## Ba5Ge2N6 in C2/c, monoclinic
r2SCAN results
calculated volume deformation potential of the minimum direct band gap: -2.75 eV
K: 65.2 GPa

## Gd3Pt2In3 in P-62m
r2SCAN results
avg. Bader charge (Gd): 1.53 e
avg. Bader charge (Pt): -1.67 e
avg. Bader charge (In): -0.42 e